Within r2SCAN+rVV10, P4/nmm bismuth oxyiodide (001) on I4/mmm Ca4As2O(001) is found to have a work of separation of 0.349 J/m², a shortest distance across of 3.39 Å and an interface dipole of 0.977 eV. C2/c Bi2Se3O10(100) on Ibam Ba2ZnSb2(011) was studied in r2SCAN+rVV10, where its work of separation equals 0.877 J/m², its shortest distance across equals 2.05 Å and its interface dipole equals 2.21 eV. Within r2SCAN+rVV10 with HSE06 band edges, Pa-3 ruthenium ditelluride (100) covered by Fm-3m titanium nitride (100) (remark: this method failed a lab check: a barrier's change between two metals on one substrate) is found to have an electron barrier of -0.347 eV and a hole barrier of 1.05 eV. a bilayer with zirconium nitride iodide on top of antimony telluride was studied in r2SCAN+rVV10, where its binding energy equals 14.5 meV/Å², its spacing equals 3.74 Å and its interface dipole equals -0.0799 eV. Cmc21 BaMgF4(010) on F-43m AlAs(110) was studied in r2SCAN+rVV10 with HSE06 band edges, where its valence offset (film less substrate) equals -6.36 eV and its conduction offset (film less substrate) equals 1.13 eV. P-1 HfZrO4(110) [baddeleyite (110)] on P42/nmc HgI2(001) was studied in r2SCAN+rVV10 with HSE06 band edges, where its valence offset (film less substrate) equals -0.493 eV and its conduction offset (film less substrate) equals 3.11 eV. Within r2SCAN+rVV10, Fm-3m thorium(110) on Pm-3m iron rhodium (110), lattice match 3 is found to have a work of separation of 2.96 J/m², a shortest distance across of 2.69 Å and a contact potential of -1.70 eV. P63/mmc rhenium(10-10) on R-3m boron suboxide (10-11) was studied in r2SCAN+rVV10, where its shortest distance across equals 2.28 Å and its interface dipole equals 0.0216 eV. Pm-3m K3OI(100) deposited on I-42d silver aluminum telluride (110) was studied in r2SCAN+rVV10 with HSE06 band edges, where its valence offset (film less substrate) equals -0.0581 eV and its conduction offset (film less substrate) equals 0.335 eV. Cs3Rb(SeO3)2 (space group P-3m1, trigonal) was studied in HSE, where its computed least direct gap equals 5.64 eV and its computed band gap with spin-orbit coupling equals 5.54 eV. Fe3Co2Ga3 (space group R3m, rhombohedral) was studied in r²SCAN, where its density equals 8.48 g/cm³, its energy above competing phases equals 120 meV/atom, its cohesive energy equals 4.06 eV/atom and its states at Fermi level equals 0.52 per eV per atom. Pmc21 AlInN2(010) [wurtzite (10-10)] on Cmcm MgTi2O5(110) was studied in r2SCAN+rVV10, where its work of separation equals 2.19 J/m², its shortest distance across equals 2.03 Å and its interface dipole equals -0.288 eV.